[r2SCAN+DMFT at 600 K with a fixed double counting, paramagnetic] Mn6AlGe (C2/m, #12), double counting: fixed, bands: r2scan, kelvin: 600: DMFT bandgap Eg in the PM phase = 0.0 eV, largest long-lived local moment along one axis in paramagnetic DMFT = 2.80 μ_B, largest instantaneous local magnetic moment along one axis from DMFT = 3.18 μ_B
[r2SCAN+DMFT at 600 K with a fixed double counting, paramagnetic] Mn2FeSi (F-43m, #216): DMFT bandgap Eg in the PM phase = 0.0 eV, largest instantaneous local magnetic moment along one axis from DMFT = 2.73 μ_B, DMFT persistent local moment = 2.27 μ_B
[r2SCAN+DMFT at 600 K with a fixed double counting, paramagnetic] Cr3GeC (Cmcm): DMFT bandgap Eg in the PM phase = 0.0 eV, largest instantaneous local magnetic moment along one axis from DMFT = 2.21 μ_B, largest long-lived local moment along one axis in paramagnetic DMFT = 0.97 μ_B
[r2SCAN+DMFT at 600 K with a fixed double counting, paramagnetic] Ni5GaAs (P4/mmm): DMFT bandgap Eg in the PM phase = 0.0 eV, DMFT mass enhancement = 1.33, electronic specific heat coefficient γ per formula unit from dynamical mean-field theory = 3.3 mJ/(mol K²), largest instantaneous local magnetic moment along one axis from DMFT = 0.99 μ_B, largest long-lived local moment along one axis in paramagnetic DMFT = 0.04 μ_B
[r2SCAN+DMFT at 600 K with a fixed double counting, paramagnetic] MnOs (Pmma, #51): DMFT bandgap Eg in the PM phase = 0.0 eV, largest instantaneous local magnetic moment along one axis from DMFT = 2.18 μ_B, largest long-lived local moment along one axis in paramagnetic DMFT = 0.61 μ_B
[PBEsol+DMFT at 600 K with a fixed double counting, paramagnetic] CuAlCr4S8 (F-43m): DMFT bandgap Eg in the PM phase = 1.0 eV, largest instantaneous local magnetic moment along one axis from DMFT = 3.34 μ_B, DMFT persistent local moment = 3.12 μ_B
[r2SCAN+DMFT at 600 K with a fixed double counting, paramagnetic] NdFeRu (Imma, #74) (remark: 4f levels left out; 4f moments left out): DMFT bandgap Eg in the PM phase = 0.0 eV, largest instantaneous local magnetic moment along one axis from DMFT = 2.41 μ_B, largest long-lived local moment along one axis in paramagnetic DMFT = 1.86 μ_B
[r2SCAN+DMFT at 600 K with a fixed double counting, paramagnetic] LaCoAs2 (P4/nmm, #129): DMFT bandgap Eg in the PM phase = 0.0 eV, DMFT instantaneous local magnetic moment = 1.49 μ_B, DMFT persistent local moment = 0.46 μ_B
[r2SCAN+DMFT at 600 K with a fixed double counting, paramagnetic] NiRh3 (I4/mmm, #139), double counting: fixed, bands: r2scan, kelvin: 600: DMFT bandgap Eg in the PM phase = 0.0 eV, DMFT mass enhancement = 1.40
[PBEsol+DMFT at 600 K with a fixed double counting, paramagnetic] Mn3Fe4 (I4/mmm): DMFT bandgap Eg in the PM phase = 0.0 eV, largest instantaneous local magnetic moment along one axis from DMFT = 3.49 μ_B, largest long-lived local moment along one axis in paramagnetic DMFT = 3.24 μ_B
[r2SCAN+DMFT at 600 K with a fixed double counting, paramagnetic] GdCoGa5 (P4/mmm, #123): DMFT bandgap Eg in the PM phase = 0.0 eV, DMFT mass enhancement = 1.10, electronic specific heat coefficient γ per formula unit from dynamical mean-field theory = 4.8 mJ/(mol K²), largest instantaneous local magnetic moment along one axis from DMFT = 1.38 μ_B, largest long-lived local moment along one axis in paramagnetic DMFT = 0.10 μ_B
[PBEsol+DMFT at 600 K with a fixed double counting, paramagnetic] kappa-phase Zr9Mo4O3: DMFT bandgap Eg in the PM phase = 0.0 eV, DMFT mass enhancement = 1.03, electronic specific heat coefficient γ per formula unit from dynamical mean-field theory = 25.2 mJ/(mol K²), DMFT instantaneous local magnetic moment = 1.78 μ_B, DMFT persistent local moment = 0.11 μ_B
[r2SCAN+DMFT at 600 K with a fixed double counting, paramagnetic] Ho2NiSi (P21/m) (remark: 4f levels left out; 4f moments left out): DMFT bandgap Eg in the PM phase = 0.0 eV, DMFT mass enhancement = 1.04, electronic specific heat coefficient γ per formula unit from dynamical mean-field theory = 3.8 mJ/(mol K²), largest instantaneous local magnetic moment along one axis from DMFT = 0.99 μ_B, largest long-lived local moment along one axis in paramagnetic DMFT = 0.00 μ_B
[r2SCAN+DMFT at 600 K with a fixed double counting, paramagnetic] B1 titanium carbide, double counting: fixed, bands: r2scan, kelvin: 600: DMFT bandgap Eg in the PM phase = 0.0 eV, DMFT mass enhancement = 1.04, DMFT persistent local moment = 0.00 μ_B, DMFT instantaneous local magnetic moment = 1.469 μ_B
[r2SCAN+DMFT at 600 K with a fixed double counting, paramagnetic] TiNiSi-type MnCoSi: DMFT bandgap Eg in the PM phase = 0.0 eV, largest instantaneous local magnetic moment along one axis from DMFT = 2.98 μ_B, largest long-lived local moment along one axis in paramagnetic DMFT = 2.54 μ_B
[r2SCAN+DMFT at 600 K with a fixed double counting, paramagnetic] La3Ni2In7 (Cmmm, #65): DMFT bandgap Eg in the PM phase = 0.0 eV, DMFT mass enhancement = 1.08, largest instantaneous local magnetic moment along one axis from DMFT = 0.98 μ_B, largest long-lived local moment along one axis in paramagnetic DMFT = 0.05 μ_B
[PBEsol+DMFT at 600 K with a fixed double counting, paramagnetic] MnNi2 (P4/mmm, #123), double counting: fixed, bands: pbesol, kelvin: 600: DMFT bandgap Eg in the PM phase = 0.0 eV, largest long-lived local moment along one axis in paramagnetic DMFT = 3.42 μ_B, largest instantaneous local magnetic moment along one axis from DMFT = 3.61 μ_B
[PBEsol+DMFT at 600 K with a fixed double counting, paramagnetic] RbCr3S5 (C2/m, #12): DMFT bandgap Eg in the PM phase = 0.9 eV, largest instantaneous local magnetic moment along one axis from DMFT = 3.33 μ_B, DMFT persistent local moment = 3.11 μ_B
[r2SCAN+DMFT at 600 K with a fixed double counting, paramagnetic] Fe3GaSn2 (P6/mmm): DMFT bandgap Eg in the PM phase = 0.0 eV, largest instantaneous local magnetic moment along one axis from DMFT = 2.20 μ_B, DMFT persistent local moment = 1.56 μ_B
[r2SCAN+DMFT at 600 K with a fixed double counting, paramagnetic] isoferroplatinum (FePt3): DMFT bandgap Eg in the PM phase = 0.0 eV, largest instantaneous local magnetic moment along one axis from DMFT = 3.02 μ_B, largest long-lived local moment along one axis in paramagnetic DMFT = 2.86 μ_B
[r2SCAN+DMFT at 600 K with J = 1.26 eV and a fixed double counting, paramagnetic] Co4Pt (I4/m, #87), j: 1.26, double counting: fixed, bands: r2scan, kelvin: 600: DMFT bandgap Eg in the PM phase = 0.0 eV, largest long-lived local moment along one axis in paramagnetic DMFT = 1.10 μ_B, largest instantaneous local magnetic moment along one axis from DMFT = 1.768 μ_B
[PBEsol+DMFT at 600 K with a fixed double counting, paramagnetic] PrCo2In (Pmma, #51) (remark: 4f levels left out; 4f moments left out): DMFT bandgap Eg in the PM phase = 0.0 eV, DMFT mass enhancement = 2.25, electronic specific heat coefficient γ per formula unit from dynamical mean-field theory = 54.0 mJ/(mol K²), DMFT instantaneous local magnetic moment = 1.633 μ_B, DMFT persistent local moment = 0.88 μ_B
[r2SCAN+DMFT at 600 K with a fixed double counting, paramagnetic] L12 Mn3Ge (Pm-3m, #221): DMFT bandgap Eg in the PM phase = 0.0 eV, largest instantaneous local magnetic moment along one axis from DMFT = 3.07 μ_B, largest long-lived local moment along one axis in paramagnetic DMFT = 2.63 μ_B; vs observed: Mn3Ge (phase not stated): band gap 0 eV (a metal, no gap)
[r2SCAN+DMFT at 600 K with a fixed double counting, paramagnetic] Fe6CoGe (R-3m), double counting: fixed, bands: r2scan, kelvin: 600: DMFT bandgap Eg in the PM phase = 0.0 eV, largest long-lived local moment along one axis in paramagnetic DMFT = 2.30 μ_B, largest instantaneous local magnetic moment along one axis from DMFT = 2.60 μ_B
[PBEsol+DMFT at 600 K with a fixed double counting, paramagnetic] FeCo3Al2 (P-3m1, #164), double counting: fixed, bands: pbesol, kelvin: 600: DMFT bandgap Eg in the PM phase = 0.0 eV, largest long-lived local moment along one axis in paramagnetic DMFT = 2.53 μ_B, largest instantaneous local magnetic moment along one axis from DMFT = 2.75 μ_B
[r2SCAN+DMFT at 600 K with a fixed double counting, paramagnetic] Gd2CoSn4 (Amm2, #38): DMFT bandgap Eg in the PM phase = 0.0 eV, DMFT mass enhancement = 1.18, electronic specific heat coefficient γ per formula unit from dynamical mean-field theory = 9.7 mJ/(mol K²), largest instantaneous local magnetic moment along one axis from DMFT = 1.37 μ_B, largest long-lived local moment along one axis in paramagnetic DMFT = 0.20 μ_B
[r2SCAN+DMFT at 600 K with a fixed double counting, paramagnetic] Ti3Sn (Pm-3m, #221): DMFT bandgap Eg in the PM phase = 0.0 eV, DMFT mass enhancement = 1.29, electronic specific heat coefficient γ per formula unit from dynamical mean-field theory = 11.7 mJ/(mol K²), largest instantaneous local magnetic moment along one axis from DMFT = 1.65 μ_B, largest long-lived local moment along one axis in paramagnetic DMFT = 0.29 μ_B
[PBEsol+DMFT at 600 K with J = 0.4 eV and a fixed double counting, paramagnetic] Heusler Co2FeGe (Fm-3m, #225), j: 0.4, double counting: fixed, bands: pbesol, kelvin: 600: DMFT bandgap Eg in the PM phase = 0.0 eV, largest long-lived local moment along one axis in paramagnetic DMFT = 1.99 μ_B, largest instantaneous local magnetic moment along one axis from DMFT = 2.33 μ_B
[r2SCAN+DMFT at 600 K with a fixed double counting, paramagnetic] Fe2Co3Al (Cmmm), double counting: fixed, bands: r2scan, kelvin: 600: DMFT bandgap Eg in the PM phase = 0.0 eV, largest long-lived local moment along one axis in paramagnetic DMFT = 2.42 μ_B, largest instantaneous local magnetic moment along one axis from DMFT = 2.68 μ_B
[PBEsol+DMFT at 600 K with a fixed double counting, paramagnetic] Fe5Ga2Si (C2/m, #12), double counting: fixed, bands: pbesol, kelvin: 600: DMFT bandgap Eg in the PM phase = 0.0 eV, largest long-lived local moment along one axis in paramagnetic DMFT = 2.18 μ_B, largest instantaneous local magnetic moment along one axis from DMFT = 2.53 μ_B
[r2SCAN+DMFT at 600 K with a fixed double counting, paramagnetic] TiPdGe (P-62m, #189): DMFT bandgap Eg in the PM phase = 0.0 eV, DMFT mass enhancement = 1.20, electronic specific heat coefficient γ per formula unit from dynamical mean-field theory = 1.8 mJ/(mol K²), largest instantaneous local magnetic moment along one axis from DMFT = 1.59 μ_B, largest long-lived local moment along one axis in paramagnetic DMFT = 0.10 μ_B
[PBEsol+DMFT at 600 K, paramagnetic] Nb4O5 (Cmmm), double counting: following, bands: pbesol, kelvin: 600: DMFT bandgap Eg in the PM phase = 0.0 eV, DMFT mass enhancement = 1.13, electronic specific heat coefficient γ per formula unit from dynamical mean-field theory = 6.3 mJ/(mol K²), DMFT persistent local moment = 0.08 μ_B, DMFT instantaneous local magnetic moment = 1.548 μ_B